Calculated properties

DFT-PBEsol predicts that rock salt Al0.83Sc0.17N with Gd on 12.5% of the cation sites (stress-free, one quasi-random Al34Sc8Gd6N48 cell) (remark: the same calculation in r2SCAN+rVV10 missed its lab check) has an E − Ewz of 178.7 meV per formula unit. DFT (LDA) predicts that rock salt AlN with Zn on 16.7% of the cation sites and Ti on 16.7% of the cation sites (stress-free, one quasi-random Al32Zn8Ti8N48 cell) (remark: the same calculation in r2SCAN+rVV10 missed its lab check) has an E − Ewz of 156.4 meV per formula unit. r2SCAN+rVV10 predicts that zinc-blende-type GaN alloyed with Gd at a cation fraction of 50% (zero external stress, random alloy modelled by one Ga24Gd24N48 SQS) (remark: not checked against measurements) has an E − Ewz of 123.9 meV per formula unit. DFT-PBEsol predicts that yttrium-doped AlN, hexagonal BN-like polymorph with planarity enforced, 50% cation-site doping (zero external stress, random alloy modelled by one Al24Y24N48 SQS) (remark: not checked against measurements) has an E − Ewz of 113.6 meV per formula unit.